DFT results

Task: estimate the PET-OMAD-S (machine-learned potential) result for a neutral C-site vacancy (next to 6 Ta) in trigonal HfTaAlC (space group P3̄m1) (32 atoms per supercell, pure elements as reference).
Answer: defect formation energy 2.75 eV

Q: What does DFT (LDA) give for a neutral Cu-on-Ru antisite in RuCuAl4 (space group R-3m) (24-atom cell, from the pure elements) (remark: doubtful: it includes the strain energy of another functional's geometry)?
A: The defect formation energy is 0.34 eV.

Q: What does vdW-DF-cx give for a neutral In vacancy in In (space group R-3m) (27-atom cell, from the pure elements) (remark: doubtful: it includes the strain energy of another functional's geometry)?
A: The defect formation energy is 0.47 eV.
Measurements on In (I4/mmm) find a vacancy formation energy of 0.46 eV (positron lifetime).

Q: What does MACE-MPA-0 (machine-learned potential) give for a neutral W-site vacancy in hexagonal WMoN₂ (space group P6̄m2) (36 atoms per supercell, pure elements as reference)?
A: The defect formation energy is 0.08 eV.

Task: estimate the DFT (LDA) result for a neutral native Ge interstitial in monoclinic Ge₄N₄OS (space group Cm) (30 atoms per supercell, pure elements as reference).
Answer: defect formation energy 2.61 eV

Q: What does PET-OMat-S (machine-learned potential) give for a neutral Al antisite on the Ga site in cubic Al₃GaN₄ (space group Pm3̄m) (32 atoms per supercell, pure elements as reference)?
A: The defect formation energy is -2.70 eV.

Task: estimate the DFT-r2SCAN result for a neutral Sb-on-S antisite (next to 3 Mo and 1 Sb) in Mo6SbS8 (space group R-3) (30-atom cell, from the pure elements) (remark: doubtful: it includes the strain energy of another functional's geometry).
Answer: defect formation energy 3.50 eV

Q: What does DFT-PBEsol give for the neutral Li interstitial in monoclinic GeSi₂N₄ (space group Cc) (28 atoms per supercell, pure elements as reference)?
A: The defect formation energy is 3.43 eV.